First-principles data

formula	case	method	Te-C distance (center to ligand) [Å]	Te-N distance [Å]	C-Te-N angle [degrees]
gaseous TeMe(NHtBu)⁻	doublet, anion of: (tert-butylamido)(methyl)tellurium	ωB97X-D3(BJ)	2.142	2.667	79